Calculated properties

DFT-r2SCAN predicts that AgCNSe [Pnnm] has a harmonic mean of the directional hole effective masses of 0.696 m_0 and a median optical transition energy of 6.338 eV.
vdW-DF2 gives NbO6ScSr2 [P4/mbm] (remark: doubtful) a harmonic mean of the directional hole effective masses of 1.076 m_0.